First-principles data

We ran r²SCAN+U on tetragonal Sr$_3$V$_5$O$_{12}$ [I4$_1$/acd, #142] and found that its electron effective mass in the ab plane is 19 m0 and its electron effective mass along the c axis is 26 m0.
We ran DFT (r2SCAN) on monoclinic Na$_2$In(CO$_3$)(PO$_4$) [P2$_1$/m, #11] and found that its m$_e$*[010] is 0.52 m0, its effective electron mass at 4° to the a* axis is 0.57 m0 and its conduction-band effective mass at 4° from the c axis is 0.96 m0.
When monoclinic scandium tantalate [C2/c, #15] is calculated with DFT (r2SCAN), the conduction-band effective mass at 11° from the c axis is 0.92 m0, the effective electron mass at 11° to the a* axis is 1.5 m0 and the m$_e$*[010] is 3.1 m0.
When monoclinic CsIn$_2$TiBr$_6$ [Cm, #8] is calculated with r²SCAN+U+rVV10, the m$_e$*[010] is 12 m0 and the conduction-band effective mass at 2° from the c axis is 48 m0.
When monoclinic Na$_2$Sr$_5$Cl$_{12}$ [C2/m, #12] is calculated with r²SCAN+rVV10, the m$_e$*[010] is 0.45 m0, the effective electron mass at 2° to the a* axis is 0.48 m0 and the conduction-band effective mass at 2° from the c axis is 0.50 m0.
When monoclinic Rb$_2$TmYTe$_4$ [P2/m, #10] is calculated with r²SCAN+rVV10, the m$_e$*[010] is 0.45 m0, the m$_e$* (4° from [100]) is 0.46 m0 and the electron effective mass at 4° from the normal to the ab plane is 0.75 m0.
When Ba3WP4 [Pbca] is calculated with r²SCAN+rVV10, the m$_e$* along a is 0.97 m0, the m$_e$*[010] is 2.7 m0 and the electron effective mass along the c axis is 3.1 m0.
We ran r²SCAN+rVV10 on Fr3Ag3As2 [R-3m] and found that its electron effective mass in the ab plane is 0.35 m0 and its electron effective mass along the c axis is 0.44 m0.
We ran DFT (r2SCAN) on orthorhombic Li$_2$MnSiS$_4$ [Pna2$_1$, #33] and found that its m$_e$* along a is 1.1 m0, its m$_e$*[010] is 2.2 m0 and its electron effective mass along the c axis is 5.6 m0.
When tetragonal MnGe$_2$O$_6$ [P4$_2$/mnm, #136] is calculated with r²SCAN+U, the electron effective mass in the ab plane is 0.51 m0 and the electron effective mass along the c axis is 32 m0.
When tetragonal ordered Na$_{0.5}$Li$_{0.5}$InTe$_2$ [I$\bar{4}$, #82] is calculated with r²SCAN+rVV10, the electron effective mass in the ab plane is 0.26 m0 and the electron effective mass along the c axis is 0.29 m0.
We ran r²SCAN+rVV10 on Cs3Ge2Br7 [I4/mmm] and found that its electron effective mass in the ab plane is 0.16 m0 and its electron effective mass along the c axis is 14 m0.
When triclinic C$_5$H$_5$N$_9$ [P$\bar{1}$, #2] is calculated with r²SCAN+rVV10, the effective electron mass at 17° to the a* axis is 1.8 m0, the effective mass of electrons at an angle of 18° to the crystallographic b axis is 4.7 m0 and the electron effective mass at 15° from the normal to the ab plane is 18 m0.
We ran r²SCAN+rVV10 on NdI2Br [No. 12] and found that its m$_e$* (18° from [100]) is 0.86 m0, its m$_e$*[010] is 1.3 m0 and its electron effective mass at 18° from the normal to the ab plane is 1.5 m0.
We ran DFT (r2SCAN) on rhombohedral Ba$_2$SrU$_3$N$_8$ [R3m, #160] and found that its electron effective mass in the ab plane is 21 m0 and its electron effective mass along the c axis is 25 m0.
When monoclinic C$_{16}$H$_8$Ag$_2$F$_6$N$_2$O$_4$ [C2/c, #15] is calculated with r²SCAN+rVV10, the m$_e$*[010] is 1.2 m0.
When monoclinic cesium niobate [P2$_1$/c, #14] is calculated with DFT (r2SCAN), the m$_e$* (2° from [100]) is 4.4 m0, the electron effective mass at 2° from the normal to the ab plane is 18 m0 and the m$_e$*[010] is 29 m0.
We ran DFT (r2SCAN) on Nb2O2(SO4)3 [Pna21] and found that its m$_e$* along a is 2.5 m0 and its m$_e$*[010] is 11 m0.
When triclinic C$_{12}$H$_{40}$As$_2$Mn$_3$N$_8$S$_8$ [P$\bar{1}$, #2] is calculated with r²SCAN+rVV10, the m$_e$* along a is 0.49 m0, the conduction-band effective mass at 14° from [01$\bar{1}$] is 12 m0 and the conduction-band effective mass at 16° from [011] is 33 m0.
When orthorhombic tin telluride [Pnma, #62] is calculated with r²SCAN+rVV10, the m$_e$* along a is 0.068 m0, the m$_e$*[010] is 0.95 m0 and the electron effective mass along the c axis is 1.8 m0.
When C26H36Cd2N2Se6 [P-1] is calculated with r²SCAN+rVV10, the m$_e$* (15° from [100]) is 1.6 m0, the effective mass of electrons at an angle of 11° to the crystallographic b axis is 5.9 m0 and the electron effective mass at 11° from the normal to the ab plane is 12 m0.
We ran r²SCAN+rVV10 on orthorhombic YCuSnTeSe$_2$ [Cmcm, #63] and found that its m$_e$* along a is 0.35 m0, its m$_e$*[010] is 0.43 m0 and its electron effective mass along the c axis is 0.58 m0.
We ran r²SCAN+U on tetragonal Ba$_2$CrMoO$_6$ [I4/mmm, #139] and found that its electron effective mass in the ab plane is 2.5 m0 and its electron effective mass along the c axis is 6.8 m0.
We ran DFT (r2SCAN) on orthorhombic Sr$_2$AuF$_6$ [Cmce, #64] and found that its electron effective mass along the c axis is 49 m0.